First-principles data

| crystal | symmetry | system | method | remark | magnetic moment per atom [μB per atom] | experiment |
|---|---|---|---|---|---|---|
| K4PtNi | R-3m | +2% uniaxial strain along [1-100], other dimensions held | DFT-PBEsol | - | 0.01 | - |
| Ge6Mn6Sc | P6/mmm | uniaxial strain ε = +3% along [1-100] | DFT-PBEsol | - | 0.89 | - |
| Fe3Co2Ni | Cmmm | -1% biaxial strain in the (001) plane | DFT-PBE | - | 2.05 | - |
| AsClMn2 | P4mm | - | RPBE | - | 0.00 | - |
| LiMnO2 | P-1 | -1.5% biaxial strain in the (001) plane | DFT-PBE | - | 0.00 | - |
| FeGaMn | P63/mmc | - | DFT-PBEsol | doubtful | 1.43 | - |
| O6RuSr2Zr | I4/m | (001) in-plane biaxial strain of +2% | SCAN | - | 0.00 | - |
| Co3Fe | Pmm2 | - | TPSS | - | 1.80 | - |
| MoSSe3V | P3m1 | - | DFT-r2SCAN | - | 0.17 | - |
| TaCo | Pm-3m | - | SCAN | not the ground state | 0.93 | - |
| CoPd | P63/mmc | - | DFT (LDA) | - | 1.08 | CoPd (Fm-3m): saturation moment per atom 1.16 μB (extrapolated to 0 K and infinite field, magnetic induction) |
| O12V2Y5 | C2/m | - | PBE+U | - | 0.05 | - |